A neutral Al vacancy in tetragonal AlGaSe₄Sr (P4/nbm) (Al-rich) was studied in r2SCAN+rVV10, where its unrelaxed defect formation energy equals 5.46 eV and its total magnetic moment change ΔM equals 1 μB. F incorporated on the Te sublattice in tetragonal AgTe₂Y (P-42₁m) was studied in HSE (remark: further charges may be stable), where its (1+/1-) defect level above the top of the valence band equals 1.33 eV and its (1+/1-) defect level below the bottom of the conduction band equals 0.12 eV. Within r2SCAN with HSE06 band edges, a H interstitial defect in monoclinic AsInLi₄O₆ (C2) is found to have a zero-phonon energy for hole capture at a centre of charge -1 of 3.35 eV, a relaxation energy E_rel (hole capture, initial charge -1) of 1.39 eV, an average phonon energy ⟨ħω⟩ for hole trapping at a defect of charge -1 of 65 meV, a Huang–Rhys factor (lower bound) for hole capture in the -1 charge state of 21.4, a classical barrier ΔEb for non-radiative hole capture in the -1 charge state of 0.69 eV and a peak photon energy emitted if hole capture by the -1 charge state is radiative of 1.96 eV. Within r2SCAN with HSE06 band edges, Mg incorporated on the Ho sublattice in monoclinic B₃HoLi₆O₉ (P2₁/c) (remark: further charges may be stable) is found to have a 0–0 transition energy for electron capture starting from charge state 0 of 4.74 eV, a relaxation energy for electron capture in charge state 0 of 1.59 eV, a ⟨ħω⟩ (e⁻ capture, initial q = 0) of 88 meV, a lower bound to the Huang-Rhys S factor for electron capture at a centre in charge state 0 of 18.1, a classical NMP barrier (e⁻ capture, initial charge state 0) of 1.57 eV and a photoluminescence peak energy for radiative recombination of a conduction-band electron with the defect in charge state 0 of 3.16 eV. Ag vacancy in KAgO (I4/mmm) was studied in r2SCAN with HSE06 band edges, where its emission linewidth at 300 K for electron capture by the 0 charge state equals 0.36 eV. A (112) slab of schiavinatoite (BNbO₄) (O termination above O and NbB, from the bulk band edges) was studied in HSE, where its ionisation energy equals 8.88 eV. Hf incorporated on the Sc sublattice in monoclinic F₈Sc₂Sr (C2/m) was studied in r2SCAN with HSE06 band edges (remark: further charges may be stable; Its formation energy is below zero at every Fermi level, so either the crystal takes up this defect in bulk, or a competing phase that would limit it isn't listed), where its luminescence band width at 300 K for capture of a hole by the defect with charge 0 equals 0.75 eV. orthorhombic Fe₄Si₂Zr(100) (Pnnm) (a half layer of Zr termination above Fe) was studied in r²SCAN, where its work function equals 3.60 eV. Within r²SCAN, cubic AgYb(111) (Pm-3m) (Yb termination above Ag) is found to have a work function of 2.66 eV. tetragonal Al₂Cr₂MnMo(100) (P4mm) (MoCrAl termination above CrMnAl) was studied in r²SCAN, where its work function equals 3.88 eV. A random solid solution of AgInTe₁.₈S₀.₂ (I-42d) was studied in HSE, where its calculated energy gap equals 0.98 eV. A Ba vacancy in monoclinic BaO₁₁Ti₅ (P2₁/c) was studied in HSE (remark: further charges may be stable), where its (3+/2+) defect level above the top of the valence band equals 1.07 eV, its (3+/2+) defect level below the bottom of the conduction band equals 3.30 eV, its (2+/2-) defect level above the top of the valence band equals 1.50 eV and its (2+/2-) defect level below the bottom of the conduction band equals 2.87 eV.